Calculated properties

gas-phase dissociative ionization e⁻ + MoO2(NEt2) → MoO2⁺ + NEt2 + 2 e⁻ by r2SCAN-D4//ωB97X-D3(BJ) (remark: not checked against measurements) -> thermochemical threshold energy at 0 K 12.42 eV
polar orthorhombic (Pca21) Hf0.5Zr0.5O2 with Ti on 6.25% of the cation sites, (001) film at +2% biaxial strain, one quasi-random Hf15Zr15Ti2O64 cell by r2SCAN+rVV10 -> effective coordination number of Ti 5.4, mean bond length of Ti 1.981 Å, effective coordination number of Hf 6.5, mean bond length of Hf 2.134 Å, effective coordination number of Zr 6.5, mean bond length of Zr 2.151 Å
Si(111):H with one H per top Si, etch step (*Si)SiF3 + HF(g) + HF(g) → *SiH + HF(g) + SiF4(g) (HF breaking the last Si-Si back bond, with a second HF as the proton's relay; once the site has reacted with 2 HF), 1.15 nm^2 surface supercell by transition-state theory on r2SCAN+rVV10 (remark: this method missed its lab check on barriers) -> log10 of the rate constant of crossing the barrier in s⁻¹ (from the adsorbed state, 25 °C) -13.7, log10 of the rate constant of crossing the barrier in s⁻¹ (from the adsorbed state, 250 °C) -2.7, log10 of the rate constant of crossing the barrier in s⁻¹ (from the adsorbed state, 600 °C) 3.2
Mo2N (dimolybdenum nitride) (space group I41/amd, #141), freestanding 0.75 nm (101) film, 12-atomic-layer slab, Mo-terminated on both sides, unrelaxed spacing of 0.94 Å to the subsurface Mo/N layer, T = 300 K, transport along [010] by DFT (r2SCAN) (remark: not checked against measurements) -> ballistic conductance per width (Fermi level shifted by -0.2 eV) 5.46 G₀/nm, ballistic conductance per width (Fermi level shifted by -0.1 eV) 4.89 G₀/nm, ballistic conductance per width (Fermi level shifted by +0.1 eV) 4.18 G₀/nm, ballistic conductance per width (Fermi level shifted by +0.2 eV) 3.60 G₀/nm